At the r2SCAN+U level, MnCrO2(OH)2 (space group Cc) shows a current spin polarization along the optimal direction of 0.0 %, a max. AM spin splitting of 0.00 eV, an average AM spin splitting of 0.000 eV and an energy of the lowest non-altermagnetic order relative to the lowest altermagnetic order of -20.9 meV per magnetic atom.
According to r²SCAN, TlCr$_3$V$_2$S$_8$ (space group Cm, #8) has a current spin polarization along the optimal direction of 0.0 %, a max. AM spin splitting of 0.00 eV and an average AM spin splitting of 0.000 eV.
According to r2SCAN+U, NaMnCl$_3$ (space group R-3, #148) has a current spin polarization along the optimal direction of 0.0 %, a max. AM spin splitting of 0.00 eV and an average AM spin splitting of 0.000 eV.
At the r2SCAN+U+rVV10 level, FeCr2Cl6 (space group Pnnm) shows a current spin polarization along the optimal direction of 0.0 %, a max. AM spin splitting of 0.00 eV, an average AM spin splitting of 0.000 eV and an energy of the lowest non-altermagnetic order relative to the lowest altermagnetic order of -8.0 meV per magnetic atom.
According to r²SCAN, MnFeCoAs (space group I41/amd) has a current spin polarization along the optimal direction of 32 %, a max. AM spin splitting of 0.55 eV, an average AM spin splitting of 0.095 eV and an energy of the lowest non-altermagnetic order relative to the lowest altermagnetic order of 8.4 meV per magnetic atom.
According to r2SCAN+U, FeO (space group Cccm, #66) has a current spin polarization along the optimal direction of 0.0 %, a max. AM spin splitting of 0.00 eV, an average AM spin splitting of 0.000 eV and an energy of the lowest non-altermagnetic order relative to the lowest altermagnetic order of -49.3 meV per magnetic atom.
At the r²SCAN level, CeMnAsO (space group P4/nmm, #129) shows a current spin polarization along the optimal direction of 0.0 %, a max. AM spin splitting of 0.00 eV and an average AM spin splitting of 0.000 eV.
At the r²SCAN level, KCuF$_4$ (space group I4/mcm, #140) shows a current spin polarization along the optimal direction of 0.0 %, a max. AM spin splitting of 0.00 eV and an average AM spin splitting of 0.000 eV.